Calculated properties

- amorphous SiO2 with 4.1 OH per nm², reaction PhPO3H2 → C6H6O3P* + H* (by O-H scission, opening one of the surface's Si-O bonds; PhPO3H2 = phenylphosphonic acid), 1.45 nm² cell, gas at 10 Pa: transition-state theory on HSE06-D3(BJ)//r2SCAN+rVV10 (remark: r2SCAN+rVV10 missed its lab check on sticking probabilities; one patch of a glass that a learned potential made; the slab has a lower form; with estimated vibrations) decadic logarithm of the rate coefficient in s⁻¹ for reaction out of the adsorbed state at 250 °C -0.5